ordered GeSe$_{0.25}$S$_{0.75}$ (No. 2), S self-interstitial (S$_{\mathrm{i}}$); r2SCAN+rVV10 with HSE06 band edges (remark: further charges may be stable); transition level above valence band (+2/+1) 0.08 eV; transition level below conduction band (+2/+1) 1.55 eV; transition level above valence band (+1/0) 0.21 eV; transition level below conduction band (+1/0) 1.42 eV; transition level above valence band (0/-2) 0.99 eV; transition level below conduction band (0/-2) 0.65 eV
pseudowollastonite-type barium germanate (No. 15), interstitial H atom (H$_{\mathrm{i}}$); HSE06; transition level above valence band (+1/-1) 4.13 eV; transition level below conduction band (+1/-1) 1.29 eV
barium aluminum arsenide (Ba$_{3}$Al$_{3}$As$_{5}$) (No. 167), Ba self-interstitial (Ba$_{\mathrm{i}}$); r2SCAN+rVV10 with HSE06 band edges (remark: further charges may be stable); transition level above valence band (+2/+1) 1.10 eV; transition level below conduction band (+2/+1) 0.85 eV
CdGaPS (No. 160), P vacancy defect (Vac$_{\mathrm{P}}$); r2SCAN with HSE06 band edges (remark: further charges may be stable); transition level above valence band (-1/-2) 1.86 eV; transition level below conduction band (-1/-2) 0.27 eV